DFT results

When HoRh in Pm-3m is calculated with PBE, the density is 11.23 g/cm³, the energy above competing phases is -88 meV/atom and the states at Fermi level is 0.46 per eV per atom.
When CsAgSiCl6 in P-421m is calculated with r²SCAN+rVV10, the density is 3.12 g/cm³, the energy above competing phases is 18 meV/atom and the cohesive energy is 3.34 eV/atom.
We ran r²SCAN+rVV10 on Cs2La2CoS5 in Cmcm and found that its density is 4.11 g/cm³, its energy above competing phases is 25 meV/atom and its cohesive energy is 4.87 eV/atom.
When hexagonal GaPtGd in P-62m, No. 189 is calculated with r2SCAN, the density is 11.71 g/cm³, the energy above competing phases is 24 meV/atom, the cohesive energy is 5.30 eV/atom and the states at Fermi level is 0.53 per eV per atom.
We ran PBE on Y2Co3 in Immm and found that its density is 6.66 g/cm³, its energy above competing phases is 13 meV/atom, its cohesive energy is 4.87 eV/atom and its states at Fermi level is 0.95 per eV per atom.
When monoclinic Zn2NH2P in Cm, No. 8 is calculated with r2SCAN, the density is 3.71 g/cm³.
When monoclinic GaNi3Mg2O8 in C2/m, No. 12 is calculated with r2SCAN, the density is 5.00 g/cm³, the cohesive energy is 4.87 eV/atom and the states at Fermi level is 0.04 per eV per atom.
We ran PBE on hexagonal Ni4DyB in P6/mmm, No. 191 and found that its density is 9.07 g/cm³, its energy above competing phases is -34 meV/atom and its states at Fermi level is 0.40 per eV per atom.